| Formula | Space group | System | Functional | Remark | Result |
|---|---|---|---|---|---|
| Ti6Y2N | P-3m1 | cell parameters taken from Ti6In2N | HSE06 | doubtful: the average over energy may be far from the value at the Fermi level itself, and can even change the other way | density of states N(E) averaged over approximately E_F ± 0.2 eV 0.634 states/eV per atom |
| TaRh3Co3Al | Amm2 | - | HSE06 | - | density of states N(E) averaged over approximately E_F ± 0.2 eV 0.481 states/eV per atom |
| hR24-WB3 | R-3m | - | SCAN | - | density of states N(E) averaged over approximately E_F ± 0.2 eV 0.089 states/eV per atom |
| Y3CuO | P4/mbm | - | LDA | - | density of states N(E) averaged over approximately E_F ± 0.2 eV 0.746 states/eV per atom; Hill shear modulus 50.02 GPa; isotropic Young's modulus in the Voigt–Reuss–Hill (VRH) scheme 127.9 GPa; elastic stiffness constant C11 164.0 GPa; elastic stiffness constant C12 66.08 GPa; elastic stiffness constant C13 57.75 GPa |
| Sr2TaO4 | I4/mmm | +3% [100] uniaxial strain, lateral dimensions fixed | WC | - | density of states N(E) averaged over approximately E_F ± 0.2 eV 0.379 states/eV per atom |
| RuCoPtAl | F-43m | - | HSE06 | - | density of states N(E) averaged over approximately E_F ± 0.2 eV 0.380 states/eV per atom; spin polarization near E_F -26.78 %; largest local magnetic moment (spin contribution) 1.906 μ_B |
| CrFe2Ru | P4mm | - | BEEF-vdW | not the ground state | density of states N(E) averaged over approximately E_F ± 0.2 eV 1.155 states/eV per atom; avg. Fermi velocity v_F 2.233 10⁵ m/s; spin polarization near E_F -3.71 %; largest local magnetic moment (spin contribution) 2.567 μ_B |
| Zr2ZnO | Cmcm | - | r²SCAN | - | density of states N(E) averaged over approximately E_F ± 0.2 eV 0.455 states/eV per atom |
| PrFeSi | P4/nmm | - | r²SCAN | - | density of states N(E) averaged over approximately E_F ± 0.2 eV 0.905 states/eV per atom |
| 1T-ZrTe2 | P-3m1 | +2% uniaxial strain along [11-20] | HSE06+D3(BJ) | - | density of states N(E) averaged over approximately E_F ± 0.2 eV 0.112 states/eV per atom |
| SrGa2 | P6/mmm | ε_[1-100] = +1.5%, uniaxial | r²SCAN | - | density of states N(E) averaged over approximately E_F ± 0.2 eV 0.391 states/eV per atom; avg. Fermi velocity v_F 5.925 10⁵ m/s; ΔE vs. the undeformed cell 2.075 meV per atom; uniaxial normal stress (compression negative) 1.737 GPa |
| ScZr4TiGe4 | P4/m | - | rMS-RPBEl | - | density of states N(E) averaged over approximately E_F ± 0.2 eV 0.911 states/eV per atom |
| SnPTe3 | P2_1/m | - | TPSS | - | density of states N(E) averaged over approximately E_F ± 0.2 eV 0.397 states/eV per atom |
| Ta2PdS6 | C2/m | -1.5% biaxial strain in the (001) plane | rVV10 | - | density of states N(E) averaged over approximately E_F ± 0.2 eV 0.152 states/eV per atom; ΔE vs. the undeformed cell 3.472 meV per atom; mean biaxial stress (tension positive) -1.880 GPa |
| Fe3Zn | I4/mmm | - | r²SCAN | doubtful: it relaxed to a cell whose proportions differ from the given one's by over 8% | density of states N(E) averaged over approximately E_F ± 0.2 eV 0.665 states/eV per atom; avg. Fermi velocity v_F 3.918 10⁵ m/s; spin polarization near E_F -60.92 %; largest local magnetic moment (spin contribution) 2.777 μ_B; relative energy vs. the Fm-3m polymorph -3.52 meV per atom |
| ZrAl3-type Pd3In | I4/mmm | +0.5% biaxial strain in the (001) plane | r²SCAN | doubtful: the average over energy may be far from the value at the Fermi level itself, and can even change the other way | density of states N(E) averaged over approximately E_F ± 0.2 eV 0.345 states/eV per atom |
| TiCo2NiSi4 | Pm | - | PBEsol | - | density of states N(E) averaged over approximately E_F ± 0.2 eV 0.507 states/eV per atom |
| MgAu2Ga | P6_3/mmc | - | MN12-L | - | density of states N(E) averaged over approximately E_F ± 0.2 eV 0.221 states/eV per atom |
| HgAl8 | I4/mmm | - | PBEsol | doubtful | density of states N(E) averaged over approximately E_F ± 0.2 eV 0.327 states/eV per atom |
| IrNi3Cu4 | Cmm2 | - | r²SCAN | - | density of states N(E) averaged over approximately E_F ± 0.2 eV 0.780 states/eV per atom; spin polarization near E_F -48.18 %; Hill shear modulus 74.97 GPa; isotropic Young's modulus in the Voigt–Reuss–Hill (VRH) scheme 200.0 GPa; largest local magnetic moment (spin contribution) 0.620 μ_B; Poisson's ratio (Voigt–Reuss–Hill average) 0.334 |
| Pb2CoPO6 | Fm-3m | - | r²SCAN | doubtful: the run may have ended in a false, metastable or unconverged electronic or spin state | density of states N(E) averaged over approximately E_F ± 0.2 eV 0.439 states/eV per atom |
| Rb2PdPtO4 | Amm2 | biaxially strained by -1.2% in the (100) plane | PBEsol | - | density of states N(E) averaged over approximately E_F ± 0.2 eV 0.759 states/eV per atom; ΔE vs. the undeformed cell 1.550 meV per atom; mean biaxial stress (tension positive) -0.739 GPa |
| MnRu3 | Pmmn | biaxially strained by -1.2% in the (001) plane | r²SCAN | - | density of states N(E) averaged over approximately E_F ± 0.2 eV 0.873 states/eV per atom; ΔE vs. the undeformed cell 7.875 meV per atom; mean biaxial stress (tension positive) -8.318 GPa |
| ZnY | Pm-3m | cell parameters taken from MgY | PBEsol | - | density of states N(E) averaged over approximately E_F ± 0.2 eV 1.131 states/eV per atom; avg. Fermi velocity v_F 3.291 10⁵ m/s |